First-principles data

Q: What does DFT (r2SCAN) give for an isolated Cu impurity in Sc₂TaC₂N in P3̄m1?
A: The dissolution energy of copper is 1.98 eV, the heat of solution of copper at its solubility limit is 2.20 eV, the Cu solute misfit volume ΔV is 9.8 Å^3 and the heat of solution at saturation minus that from the element is 0.22 eV.